First-principles data

With r2SCAN+D4, we obtain for Zn2Te3I4 [P-3m1] a calculated least direct gap of 0.96 eV. With HSE06+D3, we obtain for NaMgH3 [Pnma] a calculated least direct gap of 5.45 eV and a density of 1.60 g/cm³.